Computed values

HSE06 ΔSCF on r2SCAN geometries run on amorphous InGaZnO4 of low density (5.24 g/cm³), O atom (of a hydroxyl; neighbours Ga at 1.89 Å (which has 4 O), In at 2.31 Å (4 O); H at 0.975 Å; 0.97 Å from the defect) at interstitial H (charge -1; as a hydroxyl; nearest metals Ga at 2.5 Å, In at 2.8 Å, Zn at 3.1 Å, Ga at 3.2 Å and Zn at 5.4 Å) (remark: a learned potential made the glass; it may ionize in a larger cell; metals trap two of the electrons, and in HSE06 such forms are almost never as stable as charge +1; includes a lasting rearrangement of the glass; without the cell's charged background, about 0.2 eV higher per unit of positive charge) finished: E_B(O 1s) − ⟨E_B(O 1s, defect-free film)⟩ = 1.76 eV